{"formula": "Cu2PO4", "sg": "P-1", "xc": "r²SCAN", "average phonon frequency [1/cm]": 426, "Debye temperature from the mean phonon frequency [K]": 818, "maximum phonon gap [1/cm]": 258, "phonon zero-point energy E_ZP [meV/atom]": 79.3, "specific isochoric heat capacity c_v at T = 298 K [kJ/(kg K)]": 0.552}
{"formula": "HgB4O7", "sg": "Pmn21", "case": "at 300 K", "xc": "r²SCAN", "median speed of heat-carrying phonons along the lowest-κ direction [km s⁻¹]": 1.9, "median lifetime of heat-carrying phonons along the direction of lowest thermal conductivity [ps]": 2.3}
{"formula": "Ca2ZnBiSb", "sg": "Cmc21", "xc": "r2SCAN+rVV10", "Bi a-axis RMS displacement at 298 K [Å]": 0.096, "b-axis RMS displacement of Bi at 298 K [Å]": 0.099, "rms displacement of Bi along c at 298 K [Å]": 0.144, "Sb a-axis RMS displacement at 298 K [Å]": 0.085, "b-axis RMS displacement of Sb at 298 K [Å]": 0.103, "rms displacement of Sb along c at 298 K [Å]": 0.098}
{"formula": "MgGeSe2", "sg": "P-3m1", "xc": "HSE06 + SOC", "intrinsic conductivity per unit relaxation time (σ/τ) at T = 900 K [×10¹⁸ per Ω m s]": 0.0026}